Computed values

wurtzite GaN with Er on 25% of the cation sites, stress-free, one quasi-random Ga36Er12N48 cell, single domain by PBEsol (remark: not checked against measurements) -> piezoelectric constant e33 1.56 C/m², piezoelectric constant e31 -0.58 C/m², piezoelectric constant e15 -0.30 C/m², piezoelectric constant e31,f of a clamped film -1.32 C/m²
wurtzite GaN alloyed with La at 16.7% of the cation sites, (0001) film at -1% biaxial strain, one quasi-random Ga40La8N48 cell, single domain by LDA (remark: not checked against measurements) -> piezoelectric constant e33 0.90 C/m², piezoelectric constant e31 -0.65 C/m², piezoelectric constant e15 -0.56 C/m², piezoelectric constant e31,f of a clamped film -0.99 C/m²
polar orthorhombic (Pca21) ZrO2 with Sc on 6.25% of the cation sites, compensating vacancies on 1.56% of the O sites and uncompensated vacancies on 3.12% of the O sites, stress-free, one quasi-random Zr30Sc2O61 cell, single domain, axis 1 the long one and 3 along the polarization as counted from fluorite by PBEsol (remark: not checked against measurements) -> piezoelectric constant e33 -1.83 C/m², piezoelectric constant e31 -1.18 C/m², piezoelectric constant e32 -1.61 C/m², piezoelectric constant e15 -0.17 C/m², piezoelectric constant e24 0.73 C/m²
polar orthorhombic (Pca21) ZrO2 with Mo on 12.5% of the cation sites and compensating vacancies on 6.25% of the cation sites, stress-free, one quasi-random Zr26Mo4O64 cell, single domain, axis 1 the long one and 3 along the polarization as counted from fluorite by LDA (remark: not checked against measurements; functionals disagree widely) -> piezoelectric constant e33 -1.33 C/m²
polar o-Hf0.5Zr0.5O2 with 6.25% of the cations replaced by Sc and 1.56% of the O sites left vacant as compensation, (111) film at +2% biaxial strain, one quasi-random Hf15Zr15Sc2O63 cell, single domain, axis 1 the long one and 3 along the polarization as counted from fluorite by PBEsol (remark: not checked against measurements) -> piezoelectric constant e33 -1.19 C/m², piezoelectric constant e31 -2.16 C/m², piezoelectric constant e32 -1.71 C/m², piezoelectric constant e15 -0.33 C/m², piezoelectric constant e24 0.77 C/m²
wurtzite Al0.75Sc0.25N alloyed with La at 8.33% of the cation sites, (0001) film at 0% biaxial strain, one quasi-random Al32Sc12La4N48 cell, single domain by PBEsol (remark: not checked against measurements) -> piezoelectric constant e33 2.44 C/m², piezoelectric constant e31 -0.67 C/m², piezoelectric constant e15 -0.44 C/m², piezoelectric constant e31,f of a clamped film -2.02 C/m²
wurtzite ZnO with Mg on 66.7% of the cation sites, (0001) film at +1% biaxial strain, one quasi-random Mg32Zn16O48 cell, single domain by LDA (remark: not checked against measurements) -> piezoelectric constant e33 1.98 C/m², piezoelectric constant e31 -0.69 C/m², piezoelectric constant e15 -0.40 C/m², piezoelectric constant e31,f of a clamped film -2.28 C/m²
Pca2₁ ZrO2 with Y on 3.12% and V on 3.12% of the cation sites, stress-free, one quasi-random Zr30YVO64 cell, single domain, axis 1 the long one and 3 along the polarization as counted from fluorite by r2SCAN+rVV10 (remark: not checked against measurements) -> piezoelectric constant e33 -1.81 C/m², piezoelectric constant e31 -2.20 C/m², piezoelectric constant e32 -2.10 C/m², piezoelectric constant e15 -0.38 C/m², piezoelectric constant e24 0.74 C/m²